Simulation summary

Ag3BiS4 (I-42m, tetragonal) by PBEsol => density of states within about 0.2 eV of the Fermi level 0.566 states/eV per atom
YTiPdCu (F-43m) by WC => density of states within about 0.2 eV of the Fermi level 1.295 states/eV per atom, mean Fermi velocity 2.566 10⁵ m/s, spin polarisation near the Fermi level 35.17 %, largest spin moment on one atom 0.659 μB
Ru2Al3 (P-3m1, trigonal) by LDA => density of states within about 0.2 eV of the Fermi level 0.355 states/eV per atom
SrAu2Al (R-3m), on the lattice of SrPt2Al by MS-PBEl => density of states within about 0.2 eV of the Fermi level 0.477 states/eV per atom, mean Fermi velocity 7.340 10⁵ m/s
Fe3AlNi2 (P3m1, trigonal) by r2SCAN+rVV10 => density of states within about 0.2 eV of the Fermi level 0.879 states/eV per atom, spin polarisation near the Fermi level -62.99 %, largest spin moment on one atom 2.955 μB
YGaH6 (R-3m, rhombohedral) by HSE06 => density of states within about 0.2 eV of the Fermi level 0.047 states/eV per atom
CuZnSb (Cmcm, orthorhombic), in the CuZnBi lattice by r2SCAN+rVV10 => density of states within about 0.2 eV of the Fermi level 0.271 states/eV per atom
full-Heusler VRu2Si, at 5 gigapascals by HSE06 (remark: not the ground state) => density of states within about 0.2 eV of the Fermi level 0.413 states/eV per atom, spin polarisation near the Fermi level 99.60 %, largest spin moment on one atom 1.122 μB
CdSb2 (I4_122, tetragonal), (110) biaxial strain, ε_∥ = +1.5%, ε_⊥ = 0 by LDA => density of states within about 0.2 eV of the Fermi level 0.148 states/eV per atom, energy relative to the unstrained cell 4.261 meV/atom, mean in-plane stress, positive in tension 1.394 GPa
AgAuIn2 (P-3m1) by OFR2 => density of states within about 0.2 eV of the Fermi level 0.411 states/eV per atom, mean Fermi velocity 10.29 10⁵ m/s
BaCu2B2 (I4/mmm, tetragonal) by vdW-DF-cx => density of states within about 0.2 eV of the Fermi level 0.342 states/eV per atom
BaAuSn (P-6m2, hexagonal) by PBEsol (remark: doubtful: it relaxed to a cell whose proportions differ from the given one's by over 8%) => density of states within about 0.2 eV of the Fermi level 0.514 states/eV per atom, mean Fermi velocity 4.805 10⁵ m/s, shear modulus (Hill average) 19.06 GPa, Young's modulus (Hill average) 49.62 GPa, elastic constant C11 99.40 GPa, elastic constant C12 46.57 GPa